DFT results

| Crystal | Symmetry | System | Method | Remark | Result |
|---|---|---|---|---|---|
| orthorhombic Hf$_2$ZrTiO$_8$ | Pmm2, #25 | F dopant on an O site (F$_{\mathrm{O}}$) (site 2 of 6), 1 out of 16 | r2SCAN meta-GGA | doubtful: it includes the strain energy of another functional's geometry | substitution energy E$_{sub}$ 0.55 eV |
| monoclinic TiHf$_2$NbO$_8$ | C2/m, #12 | - | r2SCAN meta-GGA | - | largest local magnetic moment (spin contribution) 0.634 μB |